First-principles data

r2SCAN meta-GGA run on Be3CdSeTe3 (R3m) (remark: doubtful) finished: electron effective mass = 0.38 m_e
DFT-LDA run on AgS₂Y (P3m1, No. 156) (remark: doubtful) finished: electron effective mass = 0.28 m_e
DFT (PBEsol) run on Rb2PdF2Br2 (Pmm2) finished: electron effective mass = 1.13 m_e
TASK run on HfLu₂MgO₆ (R-3, No. 148) finished: electron effective mass = 0.72 m_e
BEEF-vdW run on ordered TlO₃Br₀.₅Cl₀.₅ (R3m, No. 160) finished: electron effective mass = 0.91 m_e
r2SCAN meta-GGA run on Cd₅MgSe₃Te₃ (P3m1, No. 156) finished: electron effective mass = 0.11 m_e
r2SCAN meta-GGA run on MgZn5CdSe7 (Cm) finished: electron effective mass = 0.13 m_e
DFT-LDA run on GaLi₃O₈P₂ (C2/m, No. 12) finished: electron effective mass = 0.64 m_e